When intermetallic CrGa [Pm-3m, No. 221] (+1.6% axial strain in the [111] direction) is calculated with MS0, the D(E) averaged from about 0.4 eV below to about 0.4 eV above EF is 0.434 states/eV per atom and the highest spin magnetic moment among all atomic sites is 3.458 μ_B.